According to r2SCAN molecular dynamics, a recoiling O atom in alumina (Al2O3) (corundum structure, bonded to 4 Al, 190-atom cell at 0 K, kicked along [0.96 -1 0.04 0.74], 29° from pointing at a bonded neighbour, on a line that passes 0.8 Å from the O atom 2.6 Å ahead, one trajectory after a recoil of 46.9 eV) has a number of vacant Al sites left of 0.00, a number of vacant O sites left of 1, a number of atoms left out of place (interstitial, shifted or on another element's site) of 2, a number of atoms that took a like atom's site of 1 and a final distance of the struck atom from its site of 2.7 Å.
At the r2SCAN molecular dynamics level, a recoiling Al atom in aluminum nitride (AlN) (space group #186) (wurtzite structure, bonded to 4 N, 192-atom cell at 0 K, kicked about 3° off the line of one of its bonds, towards that neighbour, 3° from pointing at a bonded neighbour, 108° from the c axis, on a line that passes 0.1 Å from the N atom 1.9 Å ahead, one trajectory after a recoil of 20.6 eV) shows a number of vacant Al sites left of 0.00, a number of vacant N sites left of 1, a number of atoms left out of place (interstitial, shifted or on another element's site) of 2, a number of atoms that took a like atom's site of 0.00 and a final distance of the struck atom from its site of 0.0 Å.